| Compound | Space group | Functional | Remark | Formation energy referenced to the Pmma phases of VPt and TaPt [meV/atom] |
|---|---|---|---|---|
| TaV3Pt4 | Fmm2 | MS0 | doubtful: it includes the strain energy of another functional's geometry | -4.344 |